First-principles data

Compound  Space group  System  Theory  Calculated band gap E<sub>g</sub> [eV]  experiment
WMo3Te8  Pmm2  +0.8% biaxial strain in the (010) plane  HSE06@PBE  1.08  -
TiHfC<sub>2</sub>  No. 166  under biaxial strain of -1.5% in the (0001) plane  vdW-DF-cx  0.00  -
Mg<sub>2</sub>CaSb<sub>2</sub>  No. 164  uniaxial strain ∥ [1-100]: -1.2%  GGA-PBEsol  0.67  -
Co<sub>2</sub>VTi  No. 25  +2.4% biaxial strain in (001), no Poisson relaxation  GGA-PBE  0.00  -
B1 InN  -  -  r²SCAN  0.42  InN (P63mc): band gap = 0.7 eV (300 K, direct)
ZrWSb<sub>2</sub>Cl<sub>2</sub>  No. 187  -  LDA (VWN)  0.00  -
ZrHf<sub>3</sub>S<sub>8</sub>  No. 12  -  HSE06@PBE  1.19  -
GaAlIn2N4  P3m1  +1.6% [11-20] uniaxial strain  GW (G0W0 from PBE)  1.31  -
ZrHfO<sub>4</sub>  No. 115  uniaxial strain ∥ [110]: +0.8%  HSE06@PBE  6.25  -
SiGe  No. 164  -  RPBE  0.52  Si0.5Ge0.5 (alloy, amorphous): optical gap = 1.45 eV (film, hydrogenated a-Si,Ge:H, about 50 at.% Ge, glow discharge, Tauc plot)
zinc-blende CdTe  F-43m  -0.5% biaxial strain in the (110) plane  B3LYP  1.90  unstrained CdTe (zinc blende, F-43m): band gap = 1.5 eV
Ti2V3MoN6  P3m1  at 15 GPa  GGA-PBEsol  0.00  -